Formula, Theory, Remark, Result
isolated tungsten adatom on the (111) surface of platinum subjected to 1.5% tensile biaxial strain, transition-state theory on PBEsol, not checked against measurements, rate per path of hopping in the easiest direction (25 °C) 2600 s⁻¹; rate per path of hopping in the easiest direction (100 °C) 180000 s⁻¹; rate per path of hopping in the easiest direction (250 °C) 2.3e+07 s⁻¹; rate per path of hopping in the easiest direction (400 °C) 3.4e+08 s⁻¹
lone Mn ad-atom on Ru(10-10), transition-state theory on r²SCAN+rVV10 with PBEsol's prefactor, this method missed its lab check on barriers; the slab's magnetism may be an artefact, rate per path of hopping in the easiest direction (25 °C) 1.5e+10 s⁻¹; rate per path of hopping in the easiest direction (100 °C) 4.4e+10 s⁻¹; rate per path of hopping in the easiest direction (250 °C) 1.6e+11 s⁻¹